Ta2O3(C2O4)2 (C2/m) was studied in r2SCAN+rVV10, where its density equals 4.18 g/cm³, its energy above competing phases equals 132 meV/atom and its cohesive energy equals 6.53 eV/atom.
cubic SrZrO3 (Pm-3m) was studied in r2SCAN+rVV10, where its density equals 5.32 g/cm³, its energy above competing phases equals 54 meV/atom and its cohesive energy equals 6.89 eV/atom. Measurements on SrZrO3 (Pm-3m) find a density of 5.48 g/cm³ (cubic, theoretical (X-ray) density).